Calculated properties

* orthorhombic ZrSnSeS3 (Pmn2_1), temperature: 300 K: r2SCAN+rVV10 lattice thermal conductivity κ_L in the a direction 4.6 W/(m·K), LTC along the b-axis 3.1 W/(m·K), lattice thermal conductivity along the c axis 0.88 W/(m·K)
* Rb2Li2GeO4 (P-1), at 300 K: r²SCAN lattice thermal conductivity (k_L) 1.2 W/(m·K), lattice thermal conductivity without isotope scattering 1.3 W/(m·K), κ_lat (grain size 100 nm) 1.1 W/(m·K), thermal diffusivity α (lattice only) 0.58 mm²/s, isochoric heat capacity Cv 2.17 MJ/(m³ K), heat-capacity-weighted relative anharmonic linewidth (% of phonon frequency) 4.2
* rhombohedral MgZrN2 (R-3m), temperature: 300 K: r²SCAN lattice thermal conductivity (k_L) 16 W/(m·K), lattice thermal conductivity without isotope scattering 16 W/(m·K), κ_lat (grain size 100 nm) 10 W/(m·K), thermal diffusivity α (lattice only) 5.7 mm²/s, isochoric heat capacity Cv 2.76 MJ/(m³ K), heat-capacity-weighted relative anharmonic linewidth (% of phonon frequency) 2.0
* orthorhombic Pb2OClF (Cmme), temperature: 300 K: r²SCAN lattice thermal conductivity (k_L) 1.5 W/(m·K), lattice thermal conductivity without isotope scattering 1.5 W/(m·K), κ_lat (grain size 100 nm) 1.3 W/(m·K), thermal diffusivity α (lattice only) 0.81 mm²/s, isochoric heat capacity Cv 1.83 MJ/(m³ K), heat-capacity-weighted relative anharmonic linewidth (% of phonon frequency) 6.5
* triclinic BaZnP2O7 (barium zinc pyrophosphate) (P-1), temperature: 600 K: r²SCAN lattice thermal conductivity (k_L) 1.0 W/(m·K), lattice thermal conductivity without isotope scattering 1.0 W/(m·K), κ_lat (grain size 100 nm) 0.98 W/(m·K), thermal diffusivity α (lattice only) 0.38 mm²/s, isochoric heat capacity Cv 2.75 MJ/(m³ K), heat-capacity-weighted relative anharmonic linewidth (% of phonon frequency) 6.5
* orthorhombic ZnTa2O6 (zinc tantalate) (Imm2), temperature: 300 K: r²SCAN lattice thermal conductivity κ_L in the a direction 5.2 W/(m·K), LTC along the b-axis 5.3 W/(m·K), lattice thermal conductivity along the c axis 3.5 W/(m·K)
* monoclinic Gd5As2O10I (C2/m), temperature: 300 K: r²SCAN lattice thermal conductivity κ_L in the a direction 2.6 W/(m·K), LTC along the b-axis 3.2 W/(m·K), lattice thermal conductivity along the c axis 1.7 W/(m·K)
* orthorhombic HgCd3O4 (Pmn2_1), temperature: 300 K: r²SCAN lattice thermal conductivity (k_L) 1.8 W/(m·K), lattice thermal conductivity without isotope scattering 1.8 W/(m·K), κ_lat (grain size 100 nm) 1.7 W/(m·K), thermal diffusivity α (lattice only) 0.84 mm²/s, isochoric heat capacity Cv 2.16 MJ/(m³ K), heat-capacity-weighted relative anharmonic linewidth (% of phonon frequency) 3.4
* low-temperature 4H-strontium manganite, temperature: 600 K: r2SCAN+U lattice thermal conductivity (k_L) 2.1 W/(m·K), lattice thermal conductivity without isotope scattering 2.1 W/(m·K), κ_lat (grain size 100 nm) 2.0 W/(m·K), thermal diffusivity α (lattice only) 0.63 mm²/s, isochoric heat capacity Cv 3.30 MJ/(m³ K), heat-capacity-weighted relative anharmonic linewidth (% of phonon frequency) 6.0
* orthorhombic Ba3CaSn2 (Ibam), temperature: 600 K: r²SCAN lattice thermal conductivity κ_L in the a direction 0.44 W/(m·K), LTC along the b-axis 0.50 W/(m·K), lattice thermal conductivity along the c axis 0.59 W/(m·K)
* SrCo2(AsO4)2 (P-1), at 300 K: r2SCAN+U lattice thermal conductivity (k_L) 1.4 W/(m·K), lattice thermal conductivity without isotope scattering 1.4 W/(m·K), κ_lat (grain size 100 nm) 1.2 W/(m·K), thermal diffusivity α (lattice only) 0.57 mm²/s, isochoric heat capacity Cv 2.43 MJ/(m³ K), heat-capacity-weighted relative anharmonic linewidth (% of phonon frequency) 4.7
* rhombohedral Cu2MgO4 (R3m), temperature: 300 K: r²SCAN lattice thermal conductivity κ_L in the a direction 14 W/(m·K), LTC along the b-axis 14 W/(m·K), lattice thermal conductivity along the c axis 12 W/(m·K)
* monoclinic EuAl3(BO3)4 (europium aluminum borate) (C2), temperature: 300 K: r²SCAN lattice thermal conductivity (k_L) 5.1 W/(m·K), lattice thermal conductivity without isotope scattering 5.1 W/(m·K), κ_lat (grain size 100 nm) 4.5 W/(m·K), thermal diffusivity α (lattice only) 1.9 mm²/s, isochoric heat capacity Cv 2.69 MJ/(m³ K), heat-capacity-weighted relative anharmonic linewidth (% of phonon frequency) 1.4
* B1 aluminum nitride, temperature: 600 K: r²SCAN lattice thermal conductivity (k_L) 31 W/(m·K), lattice thermal conductivity without isotope scattering 31 W/(m·K), κ_lat (grain size 100 nm) 21 W/(m·K), thermal diffusivity α (lattice only) 7.1 mm²/s, isochoric heat capacity Cv 4.43 MJ/(m³ K), heat-capacity-weighted relative anharmonic linewidth (% of phonon frequency) 2.1
* monoclinic MnSc2Se4 (C2/m), temperature: 600 K: r²SCAN lattice thermal conductivity (k_L) 1.5 W/(m·K), lattice thermal conductivity without isotope scattering 1.5 W/(m·K), κ_lat (grain size 100 nm) 1.3 W/(m·K), thermal diffusivity α (lattice only) 0.84 mm²/s, isochoric heat capacity Cv 1.77 MJ/(m³ K), heat-capacity-weighted relative anharmonic linewidth (% of phonon frequency) 4.9
* orthorhombic BaSrMgAs2 (Cmc2_1), temperature: 300 K: r2SCAN+rVV10 lattice thermal conductivity (k_L) 2.5 W/(m·K), lattice thermal conductivity without isotope scattering 2.5 W/(m·K), κ_lat (grain size 100 nm) 1.7 W/(m·K), thermal diffusivity α (lattice only) 1.9 mm²/s, isochoric heat capacity Cv 1.32 MJ/(m³ K), heat-capacity-weighted relative anharmonic linewidth (% of phonon frequency) 1.4
* ZnAl2Te2Se2 (C2), at 300 K: r2SCAN+rVV10 lattice thermal conductivity κ_L in the a direction 7.5 W/(m·K), LTC along the b-axis 7.1 W/(m·K), lattice thermal conductivity along the c axis 6.9 W/(m·K)
* orthorhombic La2WO6 (P2_12_12_1), temperature: 300 K: r²SCAN lattice thermal conductivity κ_L in the a direction 2.3 W/(m·K), LTC along the b-axis 2.3 W/(m·K), lattice thermal conductivity along the c axis 2.4 W/(m·K)
* tetragonal CdSnSb2 (I-42d), temperature: 300 K: r2SCAN+rVV10 lattice thermal conductivity κ_L in the a direction 5.2 W/(m·K), LTC along the b-axis 5.2 W/(m·K), lattice thermal conductivity along the c axis 5.4 W/(m·K)
* rhombohedral Cu2ZnO4 (R3m), temperature: 600 K: r²SCAN lattice thermal conductivity (k_L) 7.7 W/(m·K), lattice thermal conductivity without isotope scattering 7.8 W/(m·K), κ_lat (grain size 100 nm) 5.1 W/(m·K), thermal diffusivity α (lattice only) 2.0 mm²/s, isochoric heat capacity Cv 3.84 MJ/(m³ K), heat-capacity-weighted relative anharmonic linewidth (% of phonon frequency) 3.1
* orthorhombic SnGeSe2 (Pmc2_1), temperature: 600 K: r2SCAN+rVV10 lattice thermal conductivity κ_L in the a direction 1.6 W/(m·K), LTC along the b-axis 0.74 W/(m·K), lattice thermal conductivity along the c axis 0.53 W/(m·K)
* Si2BP (I-42d), at 300 K: r²SCAN lattice thermal conductivity (k_L) 160 W/(m·K), lattice thermal conductivity without isotope scattering 170 W/(m·K), κ_lat (grain size 100 nm) 41 W/(m·K), thermal diffusivity α (lattice only) 85 mm²/s, isochoric heat capacity Cv 1.92 MJ/(m³ K), heat-capacity-weighted relative anharmonic linewidth (% of phonon frequency) 0.19
* tetragonal LiNdTiO4 (P4/nmm), temperature: 300 K: r²SCAN lattice thermal conductivity κ_L in the a direction 6.7 W/(m·K), LTC along the b-axis 6.7 W/(m·K), lattice thermal conductivity along the c axis 4.2 W/(m·K)
* orthorhombic KGa(SeO3)2 (Pnma), temperature: 300 K: r²SCAN lattice thermal conductivity κ_L in the a direction 1.4 W/(m·K), LTC along the b-axis 3.4 W/(m·K), lattice thermal conductivity along the c axis 1.1 W/(m·K)